- Ce3O4Br (Cmcm): r2SCAN+U shifted to the HSE06 gap long-wavelength refractive index 1.92, high-frequency relative permittivity 3.70, real refractive index (589 nm) 1.96, birefringence in the long-wavelength limit 0.007, 589 nm birefringence 0.011, Abbe coefficient 29
- Sn3F8 (P21/c): r2SCAN+rVV10 shifted to the HSE06 gap long-wavelength refractive index 1.72, high-frequency relative permittivity 2.97, real refractive index (589 nm) 1.76, birefringence in the long-wavelength limit 0.043, 589 nm birefringence 0.049, Abbe coefficient 27
- C12H26Cl2N2O2 (P-1): r2SCAN+rVV10 shifted to the HSE06 gap long-wavelength refractive index 1.62, high-frequency relative permittivity 2.63, real refractive index (589 nm) 1.63, birefringence in the long-wavelength limit 0.018, 589 nm birefringence 0.019, Abbe coefficient 66
- YAsO3 (R-3): r2SCAN+rVV10 shifted to the HSE06 gap long-wavelength refractive index 1.85, high-frequency relative permittivity 3.41, real refractive index (589 nm) 1.88, birefringence in the long-wavelength limit 0.051, 589 nm birefringence 0.058, Abbe coefficient 35
- Na3Mg2RuO6 (C2/m): r2SCAN shifted to the HSE06 gap long-wavelength refractive index 2.03, high-frequency relative permittivity 4.12, real refractive index (589 nm) 2.14, birefringence in the long-wavelength limit 0.138, 589 nm birefringence 0.186, Abbe coefficient 10
- Zr2CoRhAs2 (Pm): r2SCAN shifted to the HSE06 gap long-wavelength refractive index 3.92, high-frequency relative permittivity 15.4, real refractive index (589 nm) 4.96, birefringence in the long-wavelength limit 0.019, 589 nm birefringence 0.069, optical absorption edge at 1 μm⁻¹ (direct transitions only) 2.02 eV
- CaYAgSe2S (Cmcm): r2SCAN shifted to the HSE06 gap long-wavelength refractive index 2.59, high-frequency relative permittivity 6.70, real refractive index (589 nm) 2.80, birefringence in the long-wavelength limit 0.057, 589 nm birefringence 0.079, optical absorption edge at 1 μm⁻¹ (direct transitions only) 2.70 eV
- CsHf2(AsO4)3 (R-3c): r2SCAN shifted to the HSE06 gap long-wavelength refractive index 1.71, high-frequency relative permittivity 2.92, real refractive index (589 nm) 1.73, birefringence in the long-wavelength limit 0.034, 589 nm birefringence 0.036, Abbe coefficient 52
- Cs3NbH8 (Cm): r2SCAN shifted to the HSE06 gap long-wavelength refractive index 1.79, high-frequency relative permittivity 3.21, real refractive index (589 nm) 1.84, birefringence in the long-wavelength limit 0.014, 589 nm birefringence 0.017, Abbe coefficient 24
- ScInTeSe (R3m): r2SCAN+rVV10 shifted to the HSE06 gap long-wavelength refractive index 3.28, high-frequency relative permittivity 10.7, real refractive index (589 nm) 4.12, birefringence in the long-wavelength limit 0.169, 589 nm birefringence 0.121, optical absorption edge at 1 μm⁻¹ (direct transitions only) 1.89 eV
- C12H15NO4 (P-1): r2SCAN+rVV10 shifted to the HSE06 gap long-wavelength refractive index 1.79, high-frequency relative permittivity 3.21, real refractive index (589 nm) 1.92, birefringence in the long-wavelength limit 0.435, 589 nm birefringence 0.688, optical absorption edge at 1 μm⁻¹ (direct transitions only) 2.58 eV
- KY(SeO4)2 (C2/m): r2SCAN shifted to the HSE06 gap long-wavelength refractive index 1.61, high-frequency relative permittivity 2.60, real refractive index (589 nm) 1.63, birefringence in the long-wavelength limit 0.032, 589 nm birefringence 0.033, Abbe coefficient 55
- LiCaMnF6 (C2/c): r2SCAN+U shifted to the HSE06 gap long-wavelength refractive index 1.48, high-frequency relative permittivity 2.19, real refractive index (589 nm) 1.49, birefringence in the long-wavelength limit 0.055, 589 nm birefringence 0.058, Abbe coefficient 56
- K3Mg2NpS6 (C2/m): r2SCAN shifted to the HSE06 gap long-wavelength refractive index 2.22, high-frequency relative permittivity 4.91, real refractive index (589 nm) 2.44, birefringence in the long-wavelength limit 0.153, 589 nm birefringence 0.310, optical absorption edge at 1 μm⁻¹ (direct transitions only) 2.26 eV
- KAgZnCl5 (C2/c): r2SCAN+rVV10 shifted to the HSE06 gap long-wavelength refractive index 2.60, high-frequency relative permittivity 6.75, birefringence in the long-wavelength limit 1.590, 589 nm birefringence 2.093, optical absorption edge at 1 μm⁻¹ (direct transitions only) 1.27 eV, computed absorption onset relative to the band gap 0.13 eV
- Sr4Th3ZrN8 (R-3m): r2SCAN shifted to the HSE06 gap + spin-orbit coupling long-wavelength refractive index 2.66, high-frequency relative permittivity 7.05, real refractive index (589 nm) 2.87, birefringence in the long-wavelength limit 0.206, 589 nm birefringence 0.028, optical absorption edge at 1 μm⁻¹ (direct transitions only) 1.28 eV